First-principles data

Compound, Space group, System, Theory, Result, measured
hexagonal WO3, P6/mmm, -, PBE, bulk elastic modulus 177 GPa, WO3 (P21/c): bulk modulus 27 GPa
Sr2ZrSnO6, I4/m, "ε_[001] = -1.6%, uniaxial", PBEsol, min. optical phonon freq. at Γ (imag. as negative) -98.63 cm^-1; mean electronic dielectric constant ε_∞ 4.348; mean long-wavelength refractive index 2.085; double refraction (n_e − n_o) 0.032, -
TaVN2, P4/mmm, -, PBE, magnetic moment 0.3 Bohr magnetons per atom, -
AgInI2, -, "sheet, -0.8% uniaxial strain along a shortest lattice vector", PBE, calculated bandgap 2.1 eV, -